First-principles data

When La4SiGe3 (space group Cm) is calculated with SevenNet-l3i5 (machine-learned potential), the B0 is 60 GPa. When AsAu5Ni (space group #123) is calculated with r2SCAN, the B0 is 127 GPa. We ran r2SCAN on Ga2In2PSb3 (space group #166) and found that its B0 is 63 GPa. We ran PET-OMat-S (machine-learned potential) on BaPPt2 (space group #141) and found that its B0 is 81 GPa. We ran r2SCAN on Au3InMg4 (space group #166) and found that its B0 is 78 GPa. We ran PBEsol on GaLaZn (space group #46) and found that its B0 is 63 GPa. When InPd3Sc4 (space group #166) is calculated with PBEsol, the B0 is 110 GPa. We ran PBEsol on Br2CaClRb (space group #63) (using the KCaClBr2 cell parameters) and found that its B0 is 29 GPa. We ran r2SCAN on Cu5Ru3Ta8 (space group #99) and found that its B0 is 222 GPa. We ran HSE06 on half-Heusler PbPtZr and found that its B0 is 136 GPa. We ran EAM (force field) on Cu3Co2PtNi2 (space group Fmmm) and found that its B0 is 177 GPa. When Bi2CdK2Rb2 (space group #166) is calculated with SevenNet-l3i5 (machine-learned potential), the B0 is 9 GPa. When GaIrRuZn (space group #216) is calculated with PBEsol, the B0 is 235 GPa. We ran r2SCAN on NbZr (space group #25) (using the TaNb cell parameters) and found that its B0 is 174 GPa. We ran PET-MAD-S 1.6 (machine-learned potential) on Ag3Ti (space group #129) and found that its B0 is 98 GPa. When FeIr4 (space group #12) is calculated with PBEsol, the B0 is 328 GPa.